Simulation summary

ordered GeS0.8Te0.2 (space group No. 166) | r2SCAN | V/N 21 Å³/atom